Computed values

crystal	space group	system	functional	result
NbW4S5Se5	Cm	-	rVV10	average volume per atom 20 Å³ per atom
tetragonal rutile tin(IV) oxide (101) surface	-	13.3 Å film	rigid-ion Morse (force field)	surface energy per unit area 2.0 J m⁻²